Computed values

- Mg3RuZn8 (space group P3m1, no. 156), copper substituting for magnesium (Cu_Mg) (next to 1 Mg, 3 Ru and 12 Zn), sublattice concentration 1/9: HSE06 hybrid DFT electronic density of states near the Fermi level (within about 0.4 eV) 0.170 states/eV per atom
- Ta3Mo3C4 (space group P4mm, no. 99): WC electronic density of states near the Fermi level (within about 0.4 eV) 0.523 states/eV per atom
- antifluorite magnesium germanide (space group Fm-3m, no. 225), lutetium substituting for magnesium (Lu_Mg), sublattice concentration 1/32: optPBE-vdW calculated maximum gap around the Fermi energy 0.433 eV, calculated gap between the highest occupied and lowest unoccupied levels 0.000 eV; vs lab value: undoped Mg2Ge (Fm-3m): band gap = 0.55 eV (polycrystal, thermal gap, extrapolated to 0 K)
- ZnGa6SnN8 (space group Pm): HSE06 hybrid DFT calculated maximum gap around the Fermi energy 2.019 eV, calculated gap between the highest occupied and lowest unoccupied levels 2.019 eV
- MgZr4N5 (space group I4/m, no. 87): MACE-MPA-0 (machine-learned potential) ΔE_f -1.62 eV atom⁻¹
- KZnP (space group P63/mmc), Te substituting for P, 1 in 8: PET-MAD-S 1.6+D3(BJ) (machine-learned potential) substitution energy 0.04 eV
- HfTi2Te6 (space group P-31m): DFT-LDA (remark: doubtful: it includes the strain energy of another functional's geometry) ΔE_f -0.72 eV atom⁻¹
- ordered Hg0.5Zn0.5Te(100) (space group Pna2_1, no. 33), 7.7 Å thick: EV93 VBM depth below vacuum 4.77 eV